Calculated properties

LaNiSn2 in Cmcm, ε_biax = +1.6% in the (001) plane
functional: DFT (PBEsol)
cell volume per atom: 23.3 Å3/atom

Ca2Co2SiN in Immm, ε_biax = -0.5% in the (010) plane
functional: r2SCAN meta-GGA
a-axis lattice constant: 3.713 Å
length of lattice vector b: 6.033 Å
lattice parameter c: 8.756 Å
mass density: 4.066 g cm⁻³
average distance from each atom to its closest neighbor: 2.075 Å
shortest bond length from Si to its first coordination sphere: 2.249 Å